Computed values

Zn$_{5}$CdO$_{6}$ in Cm / GGA-PBE / m$_{e}$* 0.10 mₑ
TiHfSr$_{2}$O$_{6}$ in Amm2 / GGA-PBE (remark: doubtful: the k-points may have missed a band edge, or a crossing of bands) / m$_{e}$* 2.27 mₑ